Simulation summary

wurtzite MgSe by DFT (PBEsol) => calculated band gap Eg 2.5 eV [observed: MgSe (zinc blende, F-43m): band gap 4.05 eV (300 K)]
HfSiC2 (R3m) by r2SCAN meta-GGA => calculated band gap Eg 1.6 eV
LuAuGe (P6_3mc, hexagonal), pressurized to 12 GPa by revPBE => calculated band gap Eg 0.0 eV
SrCa2NSb (P4/mmm) by PBE0 => calculated band gap Eg 1.6 eV